r²SCAN with HSE06 band edges predicts that N on Si's site in K-phase YSiO2N (C2/c) (site 8f at 0.22 0.46 0.12) (remark: further charges may be stable; By its imaginary polar vibration the perfect crystal would distort at 0 K, and these numbers are for the undistorted form) has an E(+1/-1) - E_VBM of 2.41 eV, an E_CBM - E(+1/-1) of 3.36 eV, an E(-1/-3) - E_VBM of 3.68 eV and an E_CBM - E(-1/-3) of 2.09 eV. r²SCAN+rVV10 with HSE06 band edges gives interstitial Tl in TlNdS2 (R-3m) (in the growth that favours it most) (remark: further charges may be stable) a formation energy at the VBM for charge state +1 of 0.59 eV and a formation energy at the VBM for charge state 0 of 2.00 eV.